Relaxed structures from a DFT study of a regular Si-O bond near the interface of Si4O5N2 on Si(001)

They can include metastable forms and reference structures, such as a clean host or a free molecule. Learned potentials proposed many of the starting structures, and made any amorphous part.

A reaction's end (H8N22O54Si154), relaxed in r2SCAN:
238
Lattice="11.5491 0 0 0 11.5491 0 -0.5436 -0.5228 28.8671" pbc="T T T"
O 10.935 7.285 0.162
H 6.963 5.735 0.345
O 3.3 11.311 0.323
O 0.393 11.351 0.288
Si 10.298 11.415 0.494
Si 2.236 3.557 0.628
Si 9.336 3.815 0.572
O 4.947 6.006 0.638
Si 4.945 11.241 0.616
Si 4.497 7.558 0.663
Si 5.253 3.305 0.826
H 7.461 5.684 0.893
Si 9.49 7.455 0.995
Si 2.213 7.631 1.027
Si 1.84 11.359 1.115
Si 9.574 1.777 1.823
O 5.55 8.06 1.807
Si 1.772 5.533 1.999
Si 9.556 9.58 1.962
Si 5.5 1.458 2.118
Si 5.402 5.251 2.081
Si 1.843 1.838 2.217
Si 9.345 5.517 2.238
Si 5.532 9.647 2.278
Si 1.793 9.45 2.401
Si 7.587 1.716 3.267
Si 11.364 1.859 3.415
Si 11.386 5.554 3.416
Si 7.612 9.642 3.388
Si 3.589 5.557 3.532
Si 7.357 5.606 3.454
Si 11.321 9.467 3.534
Si 3.704 1.724 3.615
Si 3.685 9.56 3.735
Si 7.487 3.643 4.749
Si 7.489 7.611 4.723
Si 7.58 -0.073 4.818
Si 11.343 7.495 4.81
Si 11.359 11.456 4.798
Si 3.68 3.675 4.923
Si 11.37 3.705 4.86
Si 3.68 7.515 4.885
Si 3.643 11.448 5.042
Si 9.402 7.532 6.145
Si 9.47 -0.103 6.2
Si 1.731 3.676 6.245
Si 5.63 3.669 6.221
Si 9.408 3.698 6.17
Si 1.718 7.535 6.194
Si 5.626 7.558 6.193
Si 5.653 11.427 6.222
Si 1.67 -0.114 6.254
Si 9.412 5.628 7.546
Si 1.7 9.477 7.54
Si 9.44 9.48 7.516
Si 1.715 1.776 7.62
Si 5.616 1.765 7.598
Si 9.445 1.793 7.58
Si 1.737 5.626 7.581
Si 5.639 5.626 7.557
Si 5.607 9.485 7.557
Si 3.671 1.753 8.927
Si 3.69 5.634 8.92
Si 11.348 5.631 8.931
Si 3.64 9.498 8.876
Si 7.531 9.492 8.912
Si 11.351 9.489 8.91
Si 7.526 1.762 8.95
Si 11.356 1.777 8.966
Si 7.525 5.631 8.953
Si -0.181 -0.161 10.321
Si 3.652 -0.167 10.29
Si 7.517 -0.158 10.325
Si -0.18 3.696 10.299
Si 3.679 3.679 10.265
Si 7.515 3.684 10.283
Si -0.178 7.588 10.276
Si 3.655 7.598 10.258
Si 7.526 7.585 10.283
Si 9.432 3.647 11.622
Si 1.766 3.661 11.641
Si 5.591 3.689 11.636
Si 9.458 7.609 11.632
Si 5.578 7.663 11.613
Si 1.758 -0.168 11.694
Si 5.559 -0.158 11.667
Si 9.449 -0.153 11.689
Si 1.743 7.562 11.659
Si 9.477 5.617 12.847
Si 5.533 5.7 12.853
Si 5.558 1.761 13.022
Si 1.753 5.59 12.967
Si 1.743 1.758 13.065
Si 9.439 1.763 13.061
Si 1.8 9.465 13.085
Si 5.611 9.526 13.116
Si 9.445 9.496 13.08
Si 7.512 5.779 14.047
Si -0.216 5.441 14.253
Si 3.691 5.677 14.316
Si -0.186 1.712 14.446
Si 7.477 1.728 14.387
Si 3.67 1.815 14.444
Si -0.155 9.423 14.403
Si 3.71 9.462 14.534
Si 7.553 9.627 14.52
Si 7.326 3.863 15.29
Si -0.126 7.367 15.531
Si 7.526 7.552 15.596
Si -0.184 -0.234 15.815
Si 3.734 -0.099 15.825
Si -0.264 3.616 15.84
Si 3.61 3.811 15.754
Si 3.731 7.477 15.882
Si 7.621 -0.012 16.061
Si 9.067 3.862 16.75
Si 5.622 4.447 16.807
Si 9.486 7.087 16.777
Si 1.681 6.885 16.937
Si 1.746 0.173 17.035
Si 5.778 6.8 16.955
H 1.728 1.671 17.051
Si 1.701 4.375 17.072
Si 5.582 -0.042 17.316
N 9.288 5.431 17.413
Si 9.682 -0.036 17.482
O 8.305 2.762 17.781
O 1.365 7.853 18.237
O 5.366 10.11 18.216
N 5.654 1.344 18.434
O 6.043 3.954 18.354
N 9.776 7.635 18.417
O 10.245 1.125 18.533
O 6.283 6.971 18.513
O 9.474 10.237 18.467
Si 6.905 2.599 18.611
O 1.983 3.708 18.555
Si 9.706 6.006 18.948
Si 1.846 -0.056 19.372
Si 9.387 8.936 19.425
O 11.139 5.441 19.457
N 3.563 -0.105 19.621
O 3.415 8.667 19.567
Si 4.43 9.937 19.558
Si 1.806 8.376 19.696
Si 4.545 1.318 19.797
Si 7.141 7.055 19.889
Si 10.869 1.326 20.038
N 1.048 1.486 19.96
Si 1.927 3.036 20.035
N 7.799 8.66 20.015
O 7.413 2.316 20.113
N 8.491 5.918 20.124
N 1.187 9.991 20.073
N 3.489 2.523 20.575
O 1.361 7.099 20.684
O 7.563 -0.306 20.807
Si 0.45 5.698 20.817
O 10.369 9.025 20.769
O 5.414 9.701 20.82
O 10.594 -0.006 20.903
O 10.155 2.505 20.901
H 6.149 6.825 20.94
O 1.331 4.293 20.978
Si 7.019 9.74 21.072
Si 7.056 1.181 21.238
Si -0.112 10.199 21.188
N 5.375 1.156 21.348
Si 9.021 5.642 21.731
N 10.757 5.866 22.029
H 2.909 0.519 22.091
Si 3.887 1.609 22.077
O 8.628 4.154 22.229
Si 9.26 2.672 22.27
O 8.007 1.647 22.46
O 8.108 6.693 22.556
O 7.328 9.27 22.605
O 0.512 10.397 22.683
Si 7.237 7.814 23.314
O 5.648 7.433 23.355
O 3.958 2.049 23.646
O 10.18 2.452 23.572
H 1.291 4.744 23.717
Si 10.975 6.157 23.718
O 10.806 7.741 24.075
Si 0.989 10.908 24.174
H 7.11 4.36 24.329
N 0.878 5.457 24.305
O 3.23 8.092 24.319
O 2.495 -0.046 24.361
O 9.663 5.527 24.455
O 0.044 0.57 24.669
Si 4.708 7.507 24.671
Si 3.581 1.037 24.908
N 7.842 7.743 24.916
Si 10.462 1.678 24.96
N 7.127 4.951 25.149
N 0.876 9.49 25.122
O 4.607 6.014 25.339
Si 8.401 6.082 25.31
Si 10.906 8.756 25.345
O 4.894 0.224 25.395
O 9.786 9.914 25.436
Si 2.199 8.508 25.526
O 9.176 0.918 25.586
N 5.377 8.599 25.821
O 10.924 2.796 26.021
Si 1.376 5.551 25.958
Si 7.059 8.826 26.022
N 7.261 10.544 26.002
O 3.063 1.958 26.132
Si 5.75 5.151 26.139
O 1.824 7.083 26.205
Si 8.884 11.014 26.237
O 2.511 4.478 26.393
Si 5.906 -0.116 26.633
O 2.961 9.388 26.634
O 10.892 7.92 26.724
N 5.134 3.683 26.794
N 8.892 6.151 26.936
Si 3.436 3.292 27.013
N 0.034 5.262 27.003
Si 4.444 9.076 27.168
O 6.432 1.264 27.28
Si -0.361 3.629 27.372
O 6.311 6.082 27.364
Si 10.482 6.51 27.424
O 7.481 8.404 27.539
O 9.211 11.021 27.832
Si 6.13 2.737 27.901
Si 7.658 6.822 27.93
N 5.095 10.507 27.877
O 0.805 2.827 28.14
O 4.335 7.853 28.201
O 7.587 3.292 28.325
O 10.026 3.668 28.469
H 1.182 7.366 28.53
N 3.244 2.971 28.726

A reaction's end (H8N22O54Si154), relaxed in r2SCAN:
238
Lattice="11.5491 0 0 0 11.5491 0 -0.5436 -0.5228 28.8671" pbc="T T T"
O 10.838 7.257 0.154
O 3.302 11.311 0.338
O 0.393 11.351 0.308
Si 4.23 7.665 0.452
Si 10.298 11.414 0.507
Si 2.226 3.592 0.644
Si 9.31 3.845 0.577
Si 4.955 11.282 0.608
Si 5.248 3.376 0.818
Si 9.415 7.428 1.022
Si 2.028 7.708 0.999
Si 1.844 11.38 1.132
H 6.412 6.147 1.197
O 5.268 7.998 1.677
Si 9.564 1.782 1.819
Si 1.83 5.578 1.986
Si 9.538 9.561 1.967
Si 5.507 1.51 2.101
Si 1.848 1.863 2.224
Si 5.764 5.239 2.167
Si 5.486 9.561 2.196
Si 9.405 5.492 2.266
Si 1.774 9.486 2.44
Si 7.598 1.665 3.279
Si 7.567 9.528 3.35
Si 11.365 1.858 3.413
Si 3.76 5.622 3.41
Si 11.456 5.551 3.425
Si 3.722 1.742 3.607
Si 7.546 5.437 3.648
Si 11.3 9.466 3.553
Si 3.703 9.56 3.726
Si 7.538 7.538 4.757
Si 11.377 7.486 4.82
Si 7.565 11.386 4.785
Si 11.352 11.455 4.802
Si 7.595 3.497 4.878
Si 3.756 3.728 4.854
Si 11.416 3.695 4.867
Si 3.734 7.511 4.863
Si 3.662 11.453 5.026
Si 5.662 3.644 6.231
Si 9.502 3.63 6.247
Si 1.807 3.687 6.209
Si 1.767 7.52 6.179
Si 5.659 7.531 6.201
Si 9.447 7.504 6.171
Si 1.688 11.426 6.238
Si 5.664 11.402 6.219
Si 9.461 11.407 6.19
Si 1.738 9.465 7.526
Si 9.472 9.456 7.527
Si 5.637 1.739 7.603
Si 9.491 1.727 7.617
Si 1.762 1.775 7.594
Si 1.772 5.616 7.575
Si 5.668 5.602 7.566
Si 9.449 5.596 7.568
Si 5.634 9.463 7.558
Si 3.697 1.729 8.931
Si -0.162 5.611 8.937
Si 3.717 5.615 8.924
Si -0.158 9.47 8.908
Si 3.667 9.48 8.876
Si 7.557 9.475 8.916
Si -0.135 1.742 8.971
Si 7.551 1.743 8.955
Si 7.553 5.613 8.963
Si -0.134 -0.186 10.329
Si 7.541 -0.175 10.329
Si -0.152 3.67 10.297
Si 3.701 3.658 10.266
Si 7.536 3.666 10.287
Si -0.148 7.572 10.277
Si 3.677 7.581 10.26
Si 7.549 7.57 10.287
Si 3.676 11.361 10.295
Si 1.789 3.641 11.643
Si 9.457 3.631 11.62
Si 5.611 3.673 11.638
Si 5.599 7.65 11.616
Si 9.484 7.597 11.63
Si 1.79 -0.191 11.709
Si 5.582 -0.173 11.671
Si 9.48 -0.165 11.684
Si 1.768 7.547 11.665
Si 9.496 5.603 12.842
Si 5.549 5.685 12.854
Si 5.576 1.747 13.024
Si 1.769 5.573 12.968
Si 1.763 1.743 13.071
Si 9.459 1.749 13.06
Si 1.823 9.445 13.096
Si 5.629 9.513 13.12
Si 9.466 9.486 13.078
Si 7.53 5.766 14.043
Si -0.202 5.43 14.253
Si 3.705 5.665 14.316
Si -0.171 1.702 14.448
Si 7.494 1.717 14.386
Si 3.688 1.805 14.447
Si -0.139 9.412 14.408
Si 3.729 9.451 14.541
Si 7.571 9.619 14.519
Si 7.338 3.852 15.29
Si -0.118 7.356 15.534
Si 7.538 7.542 15.591
Si -0.176 -0.242 15.816
Si 3.744 -0.107 15.828
Si -0.258 3.608 15.841
Si 3.619 3.801 15.756
Si 3.741 7.466 15.882
Si 7.629 -0.019 16.064
Si 9.072 3.855 16.756
Si 5.631 4.442 16.802
Si 9.492 7.079 16.779
Si 5.786 6.794 16.949
Si 1.69 6.876 16.936
Si 1.754 0.173 17.033
H 1.74 1.672 17.043
Si 1.706 4.37 17.069
Si 5.587 -0.045 17.323
N 9.286 5.425 17.42
Si 9.686 -0.039 17.479
O 8.306 2.757 17.789
O 1.371 7.841 18.237
O 5.364 10.109 18.224
N 5.655 1.342 18.441
O 6.045 3.954 18.352
N 9.77 7.632 18.419
O 10.243 1.125 18.531
O 6.281 6.974 18.509
O 9.479 10.236 18.466
Si 6.904 2.6 18.616
O 1.975 3.713 18.558
Si 9.694 6.006 18.954
Si 1.841 -0.052 19.368
Si 9.384 8.937 19.424
O 11.124 5.438 19.467
N 3.558 -0.103 19.625
O 3.41 8.668 19.577
Si 4.424 9.939 19.564
Si 1.8 8.375 19.695
Si 4.539 1.322 19.8
Si 7.131 7.067 19.888
Si 10.86 1.328 20.038
N 1.039 1.489 19.96
Si 1.916 3.041 20.036
N 7.794 8.67 20.013
O 7.403 2.329 20.122
N 8.476 5.928 20.131
N 1.177 9.992 20.057
N 3.48 2.529 20.571
O 1.346 7.103 20.688
O 7.552 -0.293 20.804
Si 0.435 5.701 20.824
O 10.365 9.025 20.768
O 5.408 9.707 20.825
O 10.585 -0.005 20.901
O 10.141 2.507 20.901
H 6.137 6.844 20.939
O 1.32 4.298 20.982
Si 7.014 9.752 21.069
Si 7.044 1.191 21.244
Si -0.114 10.202 21.178
N 5.364 1.167 21.357
Si 9.002 5.652 21.738
N 10.738 5.872 22.035
H 2.903 0.525 22.092
Si 3.87 1.625 22.076
O 8.612 4.162 22.234
Si 9.247 2.68 22.269
O 7.995 1.653 22.466
O 8.086 6.699 22.574
O 7.326 9.286 22.604
O 0.53 10.406 22.662
Si 7.215 7.835 23.317
O 5.623 7.462 23.351
O 3.913 2.088 23.639
O 10.166 2.468 23.572
H 1.33 4.877 23.729
Si 10.943 6.193 23.719
O 10.733 7.782 24.032
Si 0.986 10.915 24.159
H 7.076 4.401 24.308
N 0.855 5.54 24.328
O 3.189 8.094 24.309
O 2.492 -0.036 24.365
O 9.644 5.557 24.479
O 0.033 0.573 24.638
Si 4.681 7.553 24.665
Si 3.562 1.073 24.906
N 7.801 7.77 24.928
Si 10.474 1.695 24.954
N 7.097 4.975 25.139
N 0.83 9.49 25.093
O 4.589 6.062 25.345
Si 8.366 6.113 25.309
Si 10.859 8.771 25.318
O 4.925 0.325 25.373
O 9.758 9.941 25.423
Si 2.165 8.538 25.513
O 9.197 0.952 25.62
N 5.34 8.679 25.79
O 10.989 2.812 25.988
Si 1.35 5.6 25.986
Si 7.022 8.863 26.035
N 7.26 10.582 26.025
O 3.026 1.968 26.141
Si 5.712 5.155 26.11
Si 8.887 11.04 26.249
O 1.83 7.13 26.264
O 2.455 4.477 26.36
O 2.92 9.544 26.517
Si 5.938 -0.005 26.617
O 10.827 7.908 26.684
N 5.089 3.698 26.77
N 8.814 6.16 26.945
Si 3.388 3.312 27.015
N -0.007 5.287 27.012
Si 4.391 9.269 27.086
O 6.533 1.365 27.241
Si -0.378 3.639 27.356
O 6.228 6.023 27.428
Si 10.411 6.513 27.416
O 7.387 8.384 27.554
N 5.065 10.664 27.834
O 9.22 11.008 27.84
Si 6.105 2.795 27.902
Si 7.579 6.803 27.957
O 0.774 2.867 28.172
O 4.234 8.149 28.198
O 7.469 3.482 28.446
O 9.935 3.602 28.366
H 4.788 5.582 28.355
H 0.912 7.5 28.551
N 3.223 2.975 28.735
O 3.886 5.649 28.715

A reaction's end (H8N22O54Si154), relaxed in r2SCAN:
238
Lattice="11.5491 0 0 0 11.5491 0 -0.5436 -0.5228 28.8671" pbc="T T T"
H 4.462 6.161 0.033
H 6.365 6.068 0.144
O 10.875 7.242 0.156
O 3.292 11.314 0.324
O 0.384 11.356 0.301
Si 4.231 7.562 0.456
Si 10.288 11.414 0.505
Si 2.217 3.625 0.65
Si 9.314 3.841 0.583
Si 4.94 11.247 0.613
Si 5.245 3.374 0.842
Si 9.437 7.426 1
Si 2.017 7.715 0.955
O 6.665 6.105 1.064
Si 1.834 11.385 1.123
Si 9.562 1.78 1.821
O 5.127 7.967 1.763
Si 1.802 5.602 1.986
Si 9.533 9.555 1.957
Si 5.496 1.485 2.102
Si 1.846 1.871 2.213
Si 5.798 5.229 2.183
Si 5.434 9.531 2.214
Si 9.382 5.502 2.263
Si 1.769 9.484 2.422
Si 7.591 1.662 3.275
Si 7.548 9.514 3.329
Si 11.364 1.86 3.41
Si 3.753 5.645 3.39
Si 11.431 5.556 3.423
Si 11.295 9.467 3.542
Si 3.712 1.742 3.606
Si 7.555 5.449 3.693
Si 3.671 9.572 3.748
Si 3.751 3.738 4.836
Si 11.366 7.492 4.818
Si 7.528 7.554 4.773
Si 7.549 11.375 4.771
Si 11.348 11.455 4.796
Si 7.586 3.487 4.885
Si 11.412 3.699 4.863
Si 3.715 7.515 4.867
Si 3.641 -0.083 5.038
Si 5.649 3.647 6.228
Si 9.498 3.63 6.245
Si 1.803 3.693 6.202
Si 1.752 7.524 6.184
Si 5.642 7.537 6.205
Si 9.442 7.514 6.177
Si 1.67 11.433 6.248
Si 5.653 11.404 6.215
Si 9.449 11.405 6.179
Si 1.727 9.469 7.53
Si 9.466 9.464 7.529
Si 5.626 1.741 7.599
Si 9.483 1.725 7.612
Si 1.752 1.785 7.595
Si 1.764 5.618 7.574
Si 5.659 5.604 7.565
Si 9.442 5.599 7.566
Si 5.623 9.469 7.56
Si 3.688 1.731 8.93
Si 3.709 5.617 8.924
Si 11.379 5.612 8.937
Si -0.166 9.476 8.912
Si 3.658 9.484 8.879
Si 7.549 9.479 8.915
Si -0.145 1.746 8.969
Si 7.543 1.746 8.951
Si 7.546 5.615 8.96
Si -0.139 -0.181 10.331
Si 3.669 -0.184 10.296
Si 7.534 -0.171 10.328
Si -0.161 3.673 10.297
Si 3.695 3.66 10.265
Si 7.53 3.668 10.286
Si -0.154 7.573 10.277
Si 3.671 7.583 10.26
Si 7.543 7.572 10.286
Si 1.782 3.642 11.642
Si 9.45 3.632 11.621
Si 5.606 3.675 11.637
Si 9.478 7.599 11.63
Si 5.594 7.652 11.616
Si 1.785 -0.188 11.71
Si 5.576 -0.17 11.671
Si 9.474 -0.162 11.683
Si 1.762 7.549 11.664
Si 9.492 5.605 12.843
Si 5.545 5.687 12.853
Si 5.572 1.749 13.025
Si 1.765 5.574 12.967
Si 1.759 1.746 13.071
Si 9.455 1.752 13.061
Si 1.819 9.448 13.096
Si 5.626 9.515 13.119
Si 9.462 9.488 13.077
Si 7.527 5.768 14.044
Si -0.205 5.43 14.253
Si 3.702 5.666 14.315
Si -0.174 1.703 14.449
Si 7.491 1.719 14.386
Si 3.685 1.807 14.448
Si -0.142 9.414 14.406
Si 3.726 9.452 14.54
Si 7.568 9.621 14.519
Si 7.337 3.853 15.29
Si -0.118 7.357 15.531
Si 7.537 7.544 15.59
Si -0.175 -0.242 15.817
Si 3.744 -0.105 15.828
Si -0.258 3.608 15.843
Si 3.619 3.803 15.756
Si 3.74 7.467 15.881
Si 7.629 -0.017 16.065
Si 9.072 3.855 16.755
Si 5.63 4.442 16.804
Si 9.493 7.081 16.776
Si 5.787 6.795 16.947
Si 1.689 6.877 16.936
Si 1.754 0.172 17.035
H 1.738 1.67 17.047
Si 1.708 4.37 17.073
Si 5.587 -0.042 17.323
N 9.29 5.426 17.415
Si 9.688 -0.038 17.481
O 8.307 2.759 17.79
O 1.37 7.846 18.235
O 5.365 10.11 18.221
N 5.656 1.342 18.445
O 6.045 3.955 18.354
N 9.777 7.633 18.416
O 10.247 1.124 18.533
O 6.285 6.975 18.506
O 9.483 10.236 18.468
Si 6.905 2.601 18.618
O 1.984 3.709 18.56
Si 9.702 6.005 18.948
Si 1.846 -0.054 19.371
Si 9.39 8.936 19.424
O 11.133 5.438 19.459
N 3.562 -0.104 19.628
O 3.413 8.667 19.572
Si 4.427 9.939 19.561
Si 1.804 8.375 19.694
Si 4.543 1.32 19.807
Si 7.137 7.064 19.884
Si 10.866 1.326 20.039
N 1.045 1.487 19.962
Si 1.923 3.038 20.039
N 7.8 8.667 20.011
O 7.405 2.328 20.124
N 8.484 5.925 20.123
N 1.183 9.991 20.063
N 3.484 2.525 20.581
O 1.355 7.101 20.684
O 7.557 -0.295 20.8
Si 0.443 5.701 20.818
O 10.37 9.024 20.77
O 5.413 9.704 20.821
O 10.591 -0.006 20.904
O 10.15 2.506 20.902
H 6.143 6.837 20.933
O 1.325 4.296 20.981
Si 7.019 9.75 21.064
Si 7.05 1.189 21.245
Si -0.109 10.2 21.184
N 5.37 1.164 21.363
Si 9.01 5.648 21.73
N 10.746 5.874 22.027
H 2.91 0.522 22.104
Si 3.879 1.621 22.087
O 8.618 4.16 22.225
Si 9.254 2.679 22.268
O 8.005 1.65 22.465
O 8.092 6.697 22.558
O 7.327 9.282 22.599
O 0.53 10.404 22.672
O 5.63 7.45 23.343
Si 7.222 7.828 23.305
O 10.171 2.472 23.574
O 3.927 2.079 23.654
H 1.31 4.819 23.718
Si 10.956 6.183 23.712
O 10.768 7.767 24.055
Si 0.986 10.918 24.168
H 7.072 4.399 24.31
N 0.865 5.508 24.311
O 3.204 8.101 24.311
O 2.487 -0.027 24.383
O 9.648 5.545 24.451
O 0.03 0.574 24.645
Si 4.692 7.542 24.66
Si 3.566 1.071 24.923
N 7.82 7.765 24.91
Si 10.466 1.694 24.956
N 7.104 4.975 25.139
N 0.849 9.498 25.11
O 4.595 6.054 25.346
Si 8.381 6.106 25.295
Si 10.878 8.77 25.333
O 4.904 0.291 25.398
O 9.768 9.935 25.431
Si 2.179 8.531 25.519
O 9.186 0.946 25.608
N 5.361 8.656 25.787
O 10.968 2.806 26.003
Si 1.355 5.586 25.966
Si 7.042 8.858 26.014
N 7.258 10.578 26.01
Si 5.729 5.171 26.128
O 3.047 1.982 26.16
O 1.823 7.115 26.237
Si 8.884 11.037 26.245
O 2.491 4.507 26.38
Si 5.92 -0.052 26.634
O 2.942 9.471 26.577
O 10.854 7.919 26.705
N 5.109 3.715 26.798
N 8.855 6.162 26.921
Si 3.412 3.33 27.022
N 0.011 5.277 27.002
Si 4.422 9.172 27.118
O 6.478 1.325 27.274
Si -0.372 3.637 27.365
O 6.276 6.067 27.398
Si 10.443 6.511 27.415
O 7.44 8.407 27.53
O 9.209 11.02 27.838
Si 6.108 2.776 27.916
Si 7.638 6.83 27.933
N 5.081 10.58 27.858
O 0.797 2.864 28.159
O 4.304 7.973 28.165
O 7.508 3.421 28.403
O 9.971 3.625 28.412
H 0.905 7.531 28.513
N 3.233 3.088 28.754

A reaction's end (H8N22O54Si154), relaxed in r2SCAN:
238
Lattice="11.5491 0 0 0 11.5491 0 -0.5436 -0.5228 28.8671" pbc="T T T"
H 3.942 5.441 0.01
O 10.87 7.262 0.165
O 3.307 11.307 0.334
O 0.4 11.352 0.308
Si 4.265 7.645 0.419
Si 10.304 11.418 0.508
Si 9.313 3.85 0.568
Si 4.961 11.261 0.601
Si 2.2 3.593 0.661
Si 5.256 3.351 0.822
Si 9.439 7.442 1.02
Si 2.068 7.713 1.016
H 6.312 6.083 1.116
Si 1.85 11.373 1.129
O 5.324 7.966 1.634
Si 9.568 1.787 1.814
Si 1.816 5.585 2.004
Si 9.55 9.568 1.97
Si 5.498 1.484 2.1
Si 1.853 1.853 2.229
Si 5.766 5.211 2.168
Si 5.5 9.53 2.172
Si 9.412 5.501 2.253
Si 1.775 9.487 2.447
Si 7.597 1.667 3.27
Si 7.572 9.529 3.342
Si 11.365 1.859 3.412
Si 3.759 5.605 3.41
Si 11.446 5.556 3.436
Si 3.725 1.731 3.613
Si 7.553 5.45 3.634
Si 11.303 9.472 3.559
Si 3.718 9.544 3.71
Si 7.54 7.544 4.753
Si 11.377 7.492 4.825
Si 7.564 11.387 4.777
Si 11.356 11.458 4.806
Si 7.592 3.505 4.864
Si 3.757 3.717 4.858
Si 11.417 3.694 4.869
Si 3.737 7.502 4.856
Si 3.67 11.434 5.02
Si 5.666 3.643 6.229
Si 9.498 3.631 6.241
Si 1.807 3.682 6.212
Si 1.771 7.516 6.177
Si 5.66 7.528 6.197
Si 9.446 7.505 6.172
Si 1.695 11.419 6.236
Si 5.668 11.4 6.217
Si 9.46 11.408 6.187
Si 1.739 9.461 7.526
Si 9.47 9.457 7.525
Si 5.639 1.737 7.6
Si 9.488 1.728 7.614
Si 1.765 1.769 7.593
Si 1.774 5.613 7.574
Si 5.67 5.6 7.564
Si 9.448 5.595 7.566
Si 5.636 9.461 7.556
Si 3.699 1.728 8.929
Si -0.162 5.609 8.935
Si 3.718 5.613 8.923
Si -0.158 9.468 8.906
Si 3.669 9.478 8.875
Si 7.557 9.473 8.916
Si -0.136 1.739 8.965
Si 7.551 1.742 8.956
Si 7.554 5.611 8.962
Si 7.54 -0.177 10.329
Si -0.151 3.667 10.294
Si 3.701 3.657 10.266
Si 7.536 3.664 10.287
Si -0.148 7.569 10.276
Si 3.678 7.579 10.259
Si 7.549 7.568 10.287
Si -0.135 11.361 10.326
Si 3.677 11.36 10.294
Si 1.789 3.639 11.642
Si 9.457 3.628 11.619
Si 5.611 3.671 11.638
Si 5.599 7.648 11.617
Si 9.484 7.595 11.631
Si 1.79 -0.192 11.707
Si 5.582 -0.175 11.671
Si 9.48 -0.168 11.683
Si 1.767 7.545 11.663
Si 9.497 5.601 12.842
Si 5.549 5.683 12.855
Si 5.575 1.745 13.025
Si 1.769 5.571 12.967
Si 1.762 1.741 13.07
Si 9.459 1.747 13.059
Si 1.822 9.444 13.095
Si 5.629 9.511 13.12
Si 9.466 9.484 13.079
Si 7.531 5.764 14.043
Si -0.202 5.428 14.254
Si 3.705 5.663 14.316
Si -0.172 1.7 14.448
Si 7.494 1.715 14.386
Si 3.687 1.803 14.447
Si -0.139 9.41 14.407
Si 3.728 9.449 14.54
Si 7.571 9.617 14.52
Si 7.338 3.85 15.29
Si -0.118 7.353 15.534
Si 7.538 7.539 15.591
Si -0.176 -0.245 15.817
Si 3.744 -0.108 15.829
Si -0.258 3.605 15.842
Si 3.619 3.799 15.756
Si 3.74 7.464 15.881
Si 7.627 -0.021 16.065
Si 9.071 3.852 16.758
Si 5.63 4.44 16.803
Si 9.491 7.077 16.78
Si 5.786 6.792 16.949
Si 1.689 6.874 16.936
Si 1.754 0.172 17.033
H 1.739 1.671 17.039
Si 1.706 4.367 17.07
Si 5.585 -0.045 17.326
N 9.287 5.423 17.42
Si 9.685 -0.041 17.48
O 8.305 2.756 17.791
O 1.37 7.838 18.236
O 5.361 10.108 18.225
N 5.653 1.341 18.445
O 6.044 3.953 18.353
N 9.768 7.631 18.419
O 10.245 1.123 18.529
O 6.281 6.974 18.508
O 9.474 10.234 18.466
Si 6.903 2.598 18.619
O 1.976 3.711 18.559
Si 9.693 6.005 18.956
Si 1.841 -0.053 19.369
Si 9.381 8.935 19.425
O 11.123 5.439 19.468
N 3.557 -0.103 19.629
O 3.408 8.667 19.577
Si 4.422 9.938 19.567
Si 1.798 8.373 19.695
Si 4.538 1.321 19.806
Si 7.128 7.065 19.89
Si 10.86 1.327 20.037
N 1.039 1.488 19.96
Si 1.915 3.04 20.038
N 7.792 8.668 20.016
O 7.402 2.325 20.125
N 8.473 5.926 20.13
N 1.175 9.991 20.053
N 3.479 2.529 20.575
O 1.343 7.103 20.688
O 7.548 -0.296 20.807
Si 0.432 5.701 20.828
O 10.364 9.024 20.768
O 5.406 9.704 20.828
O 10.583 -0.006 20.898
O 10.141 2.506 20.898
H 6.132 6.84 20.938
O 1.317 4.296 20.983
Si 7.012 9.748 21.074
Si 7.043 1.188 21.249
Si -0.115 10.201 21.176
N 5.362 1.169 21.363
Si 8.998 5.649 21.738
N 10.733 5.871 22.037
H 2.901 0.53 22.096
Si 3.869 1.629 22.082
O 8.609 4.159 22.23
Si 9.247 2.679 22.268
O 8 1.649 22.468
O 8.087 6.7 22.57
O 7.321 9.282 22.608
O 0.533 10.408 22.657
Si 7.221 7.83 23.324
O 5.633 7.444 23.361
O 3.908 2.089 23.648
O 10.172 2.47 23.567
H 1.282 4.826 23.735
Si 10.932 6.187 23.723
O 10.735 7.773 24.048
Si 0.992 10.913 24.153
N 0.849 5.531 24.318
O 3.205 8.101 24.301
O 2.5 -0.042 24.365
H 7.029 4.412 24.366
O 9.63 5.55 24.478
O 0.046 0.576 24.63
Si 4.691 7.552 24.674
Si 3.573 1.06 24.908
Si 10.487 1.699 24.948
N 7.816 7.775 24.931
N 0.839 9.487 25.084
N 7.078 4.995 25.19
Si 8.363 6.112 25.327
Si 10.87 8.77 25.326
O 4.94 0.318 25.364
O 4.58 6.081 25.384
O 9.774 9.945 25.431
Si 2.176 8.537 25.501
O 9.214 0.958 25.623
N 5.358 8.69 25.785
O 11.013 2.817 25.977
Si 1.356 5.595 25.97
Si 7.04 8.871 26.035
N 7.274 10.592 26.019
O 3.047 1.937 26.168
Si 5.701 5.201 26.19
O 1.836 7.125 26.242
Si 8.9 11.047 26.25
O 2.448 4.448 26.322
O 2.928 9.546 26.504
Si 5.95 -0.002 26.613
O 10.857 7.92 26.7
N 5.096 3.697 26.767
Si 3.404 3.311 26.985
N 0.012 5.287 27.017
N 8.842 6.178 26.954
Si 4.4 9.273 27.073
O 6.54 1.368 27.24
Si -0.372 3.64 27.35
Si 10.436 6.522 27.424
O 6.259 6.079 27.453
O 7.426 8.417 27.555
N 5.07 10.668 27.828
O 9.227 11.02 27.843
Si 6.104 2.799 27.894
Si 7.603 6.833 27.961
O 0.764 2.854 28.183
O 4.231 8.162 28.188
O 9.928 3.6 28.345
O 7.461 3.483 28.459
O 3.845 5.702 28.523
H 0.959 7.477 28.557
N 3.216 3.086 28.747
